Calculated properties

With PBEsol ΔSCF on r²SCAN+rVV10 geometries, we obtain for an N atom (bonded to 2 H and N, and to Hf of the surface; donating an H bond to F; one of 2 alike) of intact adsorbed N2H4 on fluorinated monoclinic HfO2(-111), with 18.3 F per nm² (coverage 0.76 per nm²) (remark: not checked against measurements; the surface is metastable, as it has a lower form; a bond of the surface opens) a N 1s core-level shift with respect to N bound to 2 H and another N in gaseous N2H4 of 1.74 eV.
With r²SCAN+rVV10, we obtain for the band of the bend of OH bonded to Si (mixed with the Si-O stretch of OH bonded to Si; motion of the slab's own bonds; the lower in wavenumber of 2 such; 2 modes per cell) at the reacting site before the step O-HfCl3* + Me2NNH2 → O-HfCl2(NHNMe2)* + HCl (earlier: HfCl4 binds at O-H and loses Cl as HCl) on SiO2(101) (α-cristobalite, 4.9 single silanols/nm²) (1.6 nm² cell) (remark: such values missed their lab check in r2SCAN+rVV10; less sure, as it couples to atoms that were held) a harmonic vibrational frequency (intensity-weighted average) of 860 cm⁻¹.
Calculations on the gas-phase ligand exchange Zr(N(CH3)2)4 + AlCl3 → Zr(N(CH3)2)3Cl + Al(N(CH3)2)Cl2 with ωB97X-D3(BJ) yield an entropy of reaction at 298 K and 1 bar of -3.0 J/(mol K) and a ZPE contribution to the enthalpy of reaction of 6.4 kJ/mol.
Calculations on an Al vacancy near the pseudomorphic Al0.25Ga0.75N/GaN(0001) interface (1.0 Å into the Al0.25Ga0.75N from interface 2, the N face, (000-1), of GaN against Al0.25Ga0.75N, at a site bonded to 4 N) with TASK (remark: one site in one model; the same calculation in HSE06 missed its lab check) yield a 0/-1 CTL relative to the GaN VBM of 0.89 eV, a -1/-2 CTL relative to the GaN VBM of 1.26 eV and a -2/-3 CTL relative to the GaN VBM of 1.69 eV.
With RPBE on r²SCAN geometries, we obtain for an excess Hf atom in non-crystalline Cu50Ta50 (relaxed from the largest voids, mean over sites) (remark: not checked against measurements; a learned potential made the glass) an insertion energy relative to bulk Hf of 0.42 eV.
Calculations on an extra Ni atom in hydrogenated amorphous carbon (a-C:H) with 36% H (charge +1, Fermi level at mid-gap, mean over cells' lowest sites) with DD-PBE0 on r²SCAN geometries (remark: not checked against measurements; the glass is a bond-switching model) yield a solution energy relative to a free Ni atom of -1.53 eV.
Calculations on Fe incorporated on the Ti sublattice (Fe_{Ti}) in anatase (titanium dioxide) (net spin 5 μB at charge -1 and 4 μB at charge -2) with r2SCAN (remark: one charge would lose its carrier to a band; depends on the cell's size; the host also self-traps holes; such energies were too low in their lab check) yield a vertical emission energy for radiative hole capture at charge state -2 of 2.41 eV.
With DD-PBE0, we obtain for interstitial F in a-InGaZnO4 at a reduced density of 4.75 g/cm³ (remark: a learned potential made the glass; not checked against measurements; a lower hop is often missed; one hop doesn't show how mobile it is) a spread (standard deviation) across sites of the lowest one-hop diffusion barrier of F, charge -1 of 0.47 eV.
With ωB97M-V//ωB97X-D3(BJ), we obtain for the metathesis reaction MoOF4 + Al(C2H5)3 → MoO(C2H5)F3 + Al(C2H5)2F in the gas phase (remark: not checked against measurements) a TS enthalpy at 298 K relative to separated reactants (singlet pathway, step 2 of 2) of -63.5 kJ/mol.
With r²SCAN on HSE06 geometries, we obtain for the complex formed by Cl incorporated on the C sublattice and P incorporated on the Si sublattice (Cl_{C}–P_{Si}) in 4H-silicon carbide (P6_3mc, #186) (4H polytype, charge +1, spin 1/2, on the hexagonal site of C and the hexagonal site of Si, about Cs symmetry, nucleus: P with 3 C at 1.81 Å and 3 Si at 2.47 Å, part of the defect, 4.25 Å from the atom with the most spin) a spin density integrated over the atom's Voronoi cell of 0.000 electrons.
Calculations on the reaction CH3CH(CH3)N* → CH3C(CH3)N* + H* on Al-terminated NiAl(100) with harmonic transition-state theory on rev-vdW-DF2 (remark: this method missed its lab check on barriers) yield a log10 of the rate constant of the forward reaction in s⁻¹ at 200 °C of 12.0, a log10 of the rate constant of the forward reaction in s⁻¹ at 300 °C of 12.1, a log10 of the rate constant of the forward reaction in s⁻¹ at 400 °C of 12.2 and a base-10 logarithm of the per-site reverse rate constant in s⁻¹ at 300 °C and unit coverages of 6.4.
With r²SCAN+rVV10, we obtain for Tb-doped antipolar orthorhombic Pbca Hf0.5Zr0.5O2 with 12.5% Tb on the cation sites and 3.12% charge-compensating O vacancies on the O sites (stress-free, one quasi-random Hf14Zr14Tb4O62 cell) (remark: not checked against measurements) a shortest cell edge in the pseudocubic setting of 5.067 Å, an intermediate pseudocubic lattice parameter of 5.131 Å and a maximum pseudocubic lattice parameter of 5.264 Å.